Formula & Case & Method & Remark & Electronic reaction energy [eV] & Reaction free energy with each gas at 1 bar (200 °C) [eV] & Reaction free energy with each gas at 1 bar (300 °C) [eV] & Reaction free energy with each gas at 1 bar (400 °C) [eV] \\
\hline
reaction Mo(N(CH3)2)4(g) + 3 BH3(g) → Mo(s) + 3 BH2N(CH3)2(g) + HN(CH3)2(g) + H2(g) & - & RPBE//rev-vdW-DF2 & this method missed its lab check, putting depositions too far uphill & -6.60 & -6.90 & -7.01 & -7.11 \\
reaction of IrF6 gas with 3 HCOOH gas to form solid iridium, 3 CO2(g) and 6 HF(g) & - & optB88-vdW//rev-vdW-DF2 & this method missed its lab check, putting depositions too far uphill & -5.69 & -9.04 & -9.69 & -10.35 \\
reaction Ru(acac)3(g) + 3/2 CH3CH(CH3)OH(g) → Ru(s) + 3/2 CH3C(CH3)O(g) + 6 C2H4(g) + 3 CO2(g) & acac: acetylacetonate & rev-vdW-DF2 & this method missed its lab check, putting depositions too far uphill & 4.11 & -2.57 & -3.83 & -5.07 \\
reaction Rh(cod)Cp(g) + 13 (CH3)2NNH2(g) → Rh(s) + 13 CH3NCH2(g) + 13 HCN(g) + 43/2 H2(g) & cod: 1,5-cyclooctadiene & RPBE//rev-vdW-DF2 & this method missed its lab check, putting depositions too far uphill & 18.05 & -11.78 & -16.69 & -21.66 \\